Within GGA-PBEsol, Cu2HgSiS4 in I-42m (at 6 GPa) is found to have a hole mass (harmonic mean over directions) of 0.378 m_e.
BaSrTl4Se4 in P2/m was studied in N12, where its hole mass (harmonic mean over directions) equals 0.364 m_e.
Within MGGAC, CaAg2SnS4 in I222 is found to have a hole mass (harmonic mean over directions) of 0.532 m_e.
orthorhombic BaSi2 (+3.6% biaxial strain in the (100) plane) was studied in r²SCAN, where its hole mass (harmonic mean over directions) equals 0.566 m_e and its mean in-plane stress, positive in tension equals 2.066 GPa.